Simulation summary

At the DFT-r2SCAN level, LaFeN3 in C2/m shows an electron mass (at 22° from c) of 2.4 m_e, an electron mass (at 4° from [101]) of 3.0 m_e and an electron mass (along b) of 3.1 m_e. At the DFT-HSE06 level, ordered Rb1.5K0.5TlI3 in C2/m shows a calculated band gap of 4.20 eV. According to DFT-r2SCAN, CaAgAuSn in F-43m has a states at the Fermi level per eV per atom of its element (Ca 3d) of 0.30, a states at the Fermi level per eV per atom of its element (Ag 4d) of 0.031, a states at the Fermi level per eV per atom of its element (Au 5d) of 0.065, a states at the Fermi level per eV per atom of its element (Sn 5s) of 0.036 and a states at the Fermi level per eV per atom of its element (Sn 5p) of 0.38. According to DFT-r2SCAN, the 119Sn Mössbauer resonance in CoSnAs in P21/c has an isomer shift against CaSnO3 or SnO2 (Sn) of 2.29 mm/s, a quadrupole splitting (Sn) of -1.47 mm/s, a field gradient Vzz (Sn) of 17.4 ×10²¹ V/m² and a field gradient's asymmetry (Sn) of 0.34. According to DFT-r2SCAN, LaYPd2In4 in Amm2 has a permittivity at 633 nm (ε1) of -0.11 and a permittivity at 633 nm (ε2) of 22. According to DFT-r2SCAN, cubic double perovskite Ba2GdNbO6 has a net magnetic moment of 0.70 μB per atom. According to r2SCAN+rVV10, Cs2DyLuS4 in P-3m1 has a distance to the next valence band of 0.00 eV. According to DFT-r2SCAN, NiGaS2 in R3m has a resistivity times mean free path along worst axis of 56.3 ×10⁻¹⁶ Ω m². According to r2SCAN+rVV10 shifted to the HSE06 gap, Rb2LaYTe4 in P2/m has a refractive index at long wavelengths of 2.44, an electronic permittivity of 5.94, a refractive index at 589 nm of 2.73, a birefringence at long wavelengths of 0.147, a birefringence at 589 nm of 0.264 and an onset of direct absorption at 1 per μm of 2.68 eV. At the DFT-r2SCAN level, CeCo2Ge2 in I4/mmm shows a states at the Fermi level of 0.78 per eV per atom. At the DFT-r2SCAN level, Ta4C3 in R3m shows a reflectance (450 nm) of 48 %, a reflectance (550 nm) of 53 %, a reflectance (633 nm) of 59 % and a reflectance (650 nm) of 59 %. At the r2SCAN+rVV10 level, Au2IBr in P2/c shows a volume of 30.3 Å³ per atom.